Simulation summary

MnVSbO6 (Pbcn) | r²SCAN+U | bulk modulus B0: 151 GPa
monoclinic TaVFe2Sb2 (Pm) | r²SCAN | energy above hull (E_hull): 48 meV/atom | atomisation energy per atom: 4.65 eV atom⁻¹ | volumetric mass density: 9.70 g cm⁻³ | formation energy with SOC: -0.139 eV atom⁻¹